DFT results

We ran GGA-PBE on rhombohedral Cd₂SeTe (space group No. 160) (in the unit cell of Hg₂SeTe) and found that its bulk modulus is 35 GPa.
When RuCo2Ni3Si3 (space group Amm2) is calculated with SevenNet-l3i5 (machine-learned potential) (remark: doubtful: it relaxed to a cell whose proportions differ from the given one's by over 8%), the shear modulus (Hill average) is 64.90 GPa and the Young's modulus (Hill average) is 176.7 GPa.
We ran PW91 on trigonal Au₂Ge₂Te₅ (space group No. 164) (remark: doubtful) and found that its density of states within about 0.2 eV of the Fermi level is 0.414 states/eV per atom.
When monoclinic CoPdNi₂Si₂Ge₂ (space group No. 6) is calculated with GGA-PBEsol, the density is 7.700 g/cm³, the mean distance to the nearest neighbour is 2.317 Å, the lattice constant a is 5.328 Å, the lattice constant b is 3.315 Å, the lattice constant c is 5.911 Å and the β of the conventional cell is 90.63 °.